Crystal; Space group; Case; Theory; Remark; Result
Ca3Pd2Ag; P4/mmm; Au substituting for Ag, 1 in 4; GGA-PBEsol; -; N(E) within ~0.4 eV of E_F 0.402 states/eV per atom
3R-Se2Ta; R3m, rhombohedral; -; r2SCAN+D3(BJ); -; N(E) within ~0.4 eV of E_F 0.625 states/eV per atom
Ga2In2S3Te; Pm, monoclinic; Te_In^{0} center (6-fold site), pure-element reservoirs, 32-atom supercell; PET-OMAD-S (machine-learned potential); -; E_f 1.33 eV
Br4K2Te; I4/mmm, tetragonal; -; r²SCAN; -; "elastic tensor component C44 4.36 GPa; Poisson's ratio (Hill) 0.274; v_L (polycrystal) 2.420 km s⁻¹; polycrystalline transverse sound velocity 1.350 km s⁻¹; Debye temperature from elastic wave velocities 135.3 K"
Rh5Ti; Cmmm, orthorhombic; -; BLYP; -; N(E) within ~0.2 eV of E_F 1.091 states/eV per atom
CuZnCdInS4; I-4; -; GGA-PBEsol; -; "v_L (polycrystal) 4.766 km s⁻¹; polycrystalline transverse sound velocity 2.328 km s⁻¹; Debye temperature from elastic wave velocities 281.0 K"
HfN4O6Ti5; Cm, monoclinic; Si_N center (site 1 of 4), 1 of 12 replaced; GGA-PBEsol; -; energy of substitution 5.69 eV
(001) N4Ti3V2 surface; C2/m, monoclinic; 18.6 Å slab; LDA; -; WF 4.05 eV
RuCl2Br; Cc; neutral Cl vacancy (site 1 of 2), 32-atom cell; r2SCAN+D3(BJ); -; "mean outward relaxation of the nearest neighbours around the defect 0.056 Å; largest atomic shift in the host crystal 0.086 Å"
(111) antifluorite Br6IrK2 surface; -; 5.9 Å slab; r²SCAN; -; N(E) within ~0.2 eV of E_F 1.186 states/eV per atom
LaZnSi; P-6m2; (11-20) surface, 16.7 Å film; GGA-PBEsol; -; N(E) within ~0.2 eV of E_F 0.885 states/eV per atom
BiO6SbW; Cm, monoclinic; -; r²SCAN; doubtful; average electron effective mass 1.19 m_0
(111) CHf2Ru6 surface; Fm-3m, cubic; 4.6 Å slab; r²SCAN; -; computed VBM–CBM gap 0.00 eV
MoSSe; Pmmn; sheet, 4 layers; LDA; -; electron affinity χ 4.51 eV
N3WY; Ama2, orthorhombic; -; PET-OMat-S+D3(BJ) (machine-learned potential); -; ΔE_f -1.11 eV per atom
(001) Cl4FeK surface; P21/c, monoclinic; 9.7 Å slab; HSE; -; electron affinity χ 4.91 eV